## dangling bond on twofold Hf-coordinated O with H added near the interface between amorphous HfO2 and a WS2 monolayer, 1.5 angstroms inside the HfO2 (amorphous) from interface 2
HSE06+D3(BJ) results
remark: one site in one model; a lower structure may be missing; not checked against measurements
passivation energy relative to molecular H2, EF at mid-gap of single-layer WS2, negative when exothermic: -1.86 eV

## an O vacancy with added 2 H near the interface of Si4O5N2 on Si(001), 4.7 Å into the amorphous Si4O5N2 from interface 1
DFT (r2SCAN) results
remark: one site in one model; its depth differs with its charge; not checked against measurements
reaction energy ΔE for passivation with a reservoir of H2 molecules (Fermi level in the middle of the silicon band gap, negative when exothermic): -2.63 eV

## (V_O + H) near the interface of amorphous SiO2 with overlying monoclinic HfO2(001), distance to interface 1 = 0.2 Å, in m-HfO2
HISS results
remark: one site in one model; the defect moves or rebonds away from this site; the passivant doesn't stay bonded at the defect; includes a wider rearrangement of the stack; its depth differs with its charge; not checked against measurements
passivation reaction energy (negative if exothermic) exchanging atoms with H2 molecules (Fermi level at mid-gap of monoclinic HfO2): -0.16 eV

## C vacancy with added 3 H near the interface of SiO2 on the polar faces of 4H-SiC, 3.8 Å into the 4H-SiC from its (0001) silicon-face interface with SiO2 (interface 1)
DFT (r2SCAN) results
remark: one site in one model; not checked against measurements
defect passivation energy (products minus reactants) for a molecular H2 reservoir, with EF midway between the VBM and CBM of 4H-SiC: -0.77 eV

## substitutional tungsten (W_Zn) with additional hydrogen near the a-Al2O3/a-InGaZn4O7 heterointerface, 2.7 angstroms inside the InGaZn4O7 (amorphous) from interface 1
HISS results
remark: one site in one model; includes a wider rearrangement of the stack; an unsure charge correction; not checked against measurements
reaction energy of passivation with H2 as the atomic reservoir, EF at midgap of amorphous InGaZn4O7 (negative if exothermic): -1.75 eV

## regular Ge-Ge bond with added 2 H near the interface of GeO2 on Ge(001), distance from interface 1 into the Ge: 1.1 Å
hybrid DFT (HSE06) results
remark: one site in one model; not checked against measurements
reaction energy ΔE for passivation with a reservoir of H2 molecules (Fermi level in the middle of the germanium band gap, negative when exothermic): 0.49 eV